First-principles data

Task: estimate the MACE-MPA-0 (machine-learned potential) result for Hf substituting for Zr (next to 4 Au, 4 In and 4 Zr) in Zr3Au2In (P4/mmm) (1 in 12).
Answer: substitutional energy 0.19 eV

Q: What does SG4 give for Ru4GeSi3 (P4/mmm)?
A: The DOS near EF (about ±0.2 eV) is 0.164 states/eV per atom.